DFT results

crystal  symmetry  functional  formation energy [eV atom⁻¹]
samarium bismuth vanadium oxide SmBiV<sub>2</sub>O<sub>8</sub>  #119  PBE+U  -2.67